First-principles data

1. amorphous Ga-Zn oxide (Ga:Zn = 1:5), Zn atom (bonded to 4 O; 2.83 Å from the defect) at interstitial H (charge -1; as a hydroxyl; nearest metals Ga at 2.4 Å, Zn at 2.6 Å, Zn at 2.7 Å, Zn at 2.8 Å and Zn at 2.8 Å): r2SCAN (remark: not checked against measurements; a learned potential made the glass; metals trap two of the electrons, and in HSE06 such forms are almost never as stable as charge +1; includes a lasting rearrangement of the glass; without the cell's charged background, about 0.2 eV higher per unit of positive charge; with the core hole its sign may differ) initial-state Zn 1s binding-energy shift (relative to its element's mean in the defect-free film) 0.09 eV, initial-state Zn 1s binding-energy shift (relative to the same atom without the defect) 0.11 eV
2. amorphous In-Ga-Zn oxide (In:Ga:Zn = 1:3:6), Zn atom (bonded to 4 O; 3.42 Å from the defect) (the higher in shift of 2 such) at an O vacancy with one H 2.5 Å away (charge -1; as H on metal; the missing O was bonded to 1 Ga and 2 Zn; the metals nearest to the vacant site are Zn at 1.3 Å, Ga at 1.7 Å, Ga at 2.8 Å, Zn at 2.9 Å and Zn at 3.4 Å): r2SCAN (remark: not checked against measurements; a learned potential made the glass; metals trap two of the electrons, and in HSE06 such forms are almost never as stable as charge +1; without the cell's charged background, about 0.2 eV higher per unit of positive charge; with the core hole its sign may differ) initial-state Zn 1s binding-energy shift (relative to its element's mean in the defect-free film) -0.04 eV, initial-state Zn 1s binding-energy shift (relative to the same atom without the defect) 0.20 eV
3. a-InZnO (In:Zn = 1:3), Zn atom (bonded to 4 O; 3.72 Å from the defect) at interstitial H (charge -1; as H on metal; nearest metals Zn at 1.6 Å, Zn at 1.9 Å, In at 2.2 Å, Zn at 3.0 Å and Zn at 3.1 Å): r2SCAN (remark: not checked against measurements; a learned potential made the glass; usually not the lowest form at this charge; without the cell's charged background, about 0.2 eV higher per unit of positive charge; with the core hole its sign may differ) initial-state Zn 1s binding-energy shift (relative to its element's mean in the defect-free film) -0.31 eV, initial-state Zn 1s binding-energy shift (relative to the same atom without the defect) -0.39 eV